Simulation summary

- NbSe4 (P4/mcc), (100) surface, 17.6 Å film: PET-OMat-S (machine-learned potential) surface energy γ 0.1 J m⁻²
- ScTe(110) surface (P4/nmm), 5.6 Å thick film: hybrid DFT (HSE06) (remark: doubtful: it includes the strain energy of another functional's geometry) surface energy γ 0.3 J m⁻²
- Co2IrTi3(10-10) surface (P-3m1), 7.3 Å thick film: SevenNet-0 (machine-learned potential) surface energy γ 1.6 J m⁻²
- AlGa2As3(010) surface (Cc), 10.4 Å thick film: DFT (r2SCAN) surface energy γ 0.7 J m⁻²
- Pt2Ca5(001) surface (C2/c), 3.7 Å thick film: hybrid DFT (HSE06) (remark: doubtful: it includes the strain energy of another functional's geometry) surface energy γ 0.7 J m⁻²
- Al5CuPtCo(110) surface (P4mm), 10.0 Å thick film: hybrid DFT (HSE06) (remark: doubtful: it includes the strain energy of another functional's geometry) surface energy γ 1.3 J m⁻²
- SrB2C2(100) surface (P4/mbm), 5.4 Å thick film: DFT (r2SCAN) surface energy γ 2.0 J m⁻²
- KLiCu2Cl4 (I222), (001) surface, 16.0 Å film: DFT (LDA) surface energy γ 0.2 J m⁻²
- Ni3Sn (I4/mmm), (100) surface, 3.8 Å film: DFT (LDA) (remark: doubtful: it includes the strain energy of another functional's geometry) surface energy γ 1.9 J m⁻²
- Al2Cu3Au(001) surface (I41/amd), 5.7 Å thick film: r²SCAN+rVV10 surface energy γ 1.9 J m⁻²
- RaLi2GeSe4(100) surface (I-42m), 7.0 Å thick film: N12-SX (remark: doubtful: it includes the strain energy of another functional's geometry) surface energy γ 0.3 J m⁻²
- SrZnGa (P63/mmc), (11-20) surface, 6.8 Å film: DFT (r2SCAN) surface energy γ 0.9 J m⁻²
- Sn4Au3(100) surface (C2/m), 7.5 Å thick film: HSEsol (remark: doubtful: it includes the strain energy of another functional's geometry) surface energy γ 0.9 J m⁻²
- Ag2Cu4Al (R3m), (11-20) surface, 6.8 Å film: mBEEF (remark: doubtful: it includes the strain energy of another functional's geometry) surface energy γ 1.0 J m⁻²
- ordered InAs0.2Sb0.8(11-20) surface (R-3m), 6.3 Å thick film: DFT (r2SCAN) (remark: doubtful: it includes the strain energy of another functional's geometry) surface energy γ 0.5 J m⁻²
- NiMnP(001) surface (P4/nmm), 11.6 Å thick film: PET-OMat-S (machine-learned potential) surface energy γ 1.6 J m⁻²
- Ru2Mo(0001) surface (P63/mmc), 6.5 Å thick film: DFT (r2SCAN) surface energy γ 2.3 J m⁻²
- RhZn2Ga (P63/mmc), (0001) surface, 7.9 Å film: DFT (r2SCAN) surface energy γ 1.1 J m⁻²
- HgCd3MgTe5(010) surface (Cm), 6.9 Å thick film: WC (remark: doubtful: it includes the strain energy of another functional's geometry) surface energy γ 0.3 J m⁻²
- CuCaO2(001) surface (Cmcm), 7.7 Å thick film: hybrid DFT (HSE06) (remark: doubtful: it includes the strain energy of another functional's geometry) surface energy γ 0.8 J m⁻²
- B-Ta2O5(110) surface, 9.1 Å thick film: DFT (PBEsol) surface energy γ 1.1 J m⁻²
- β-RbSiH3(110) surface, 14.0 Å thick film: DFT (LDA) (remark: doubtful: it includes the strain energy of another functional's geometry) surface energy γ 0.2 J m⁻²
- Ag2GeTe3(110) surface (Cmc21), 6.6 Å thick film: HISS (remark: doubtful: it includes the strain energy of another functional's geometry) surface energy γ 0.2 J m⁻²
- Nb2HfCN2(110) surface (I4mm), 6.7 Å thick film: HISS (remark: doubtful: it includes the strain energy of another functional's geometry) surface energy γ 1.7 J m⁻²
- Fe4ScSi2(001) surface (P42/mnm), 3.7 Å thick film: DFT (r2SCAN) (remark: doubtful: it includes the strain energy of another functional's geometry) surface energy γ 2.1 J m⁻²
- NbVB (I4/mmm), (100) surface, 9.9 Å film: SCAN+rVV10 (remark: doubtful: it includes the strain energy of another functional's geometry) surface energy γ 3.6 J m⁻²
- AlV3(110) surface (P4/mmm), 10.8 Å thick film: SOGGA (remark: doubtful: it includes the strain energy of another functional's geometry) surface energy γ 2.7 J m⁻²
- Li2RbF3(100) surface (I4/mmm), 7.7 Å thick film: WC (remark: doubtful: it includes the strain energy of another functional's geometry) surface energy γ 0.4 J m⁻²
- ZrNaRb2OF5(100) surface (I4mm), 6.1 Å thick film: DFT (r2SCAN) surface energy γ 0.4 J m⁻²
- AlZnNO(100) surface (Pca21), 5.5 Å thick film: DFT (PBEsol) surface energy γ 1.4 J m⁻²
- CrHfSi(001) surface (Pnma), 11.7 Å thick film: DFT (PBEsol) surface energy γ 2.8 J m⁻²
- BaLaS2F (P4/nmm), (100) surface, 6.3 Å film: PBEsol+D3(BJ) surface energy γ 1.2 J m⁻²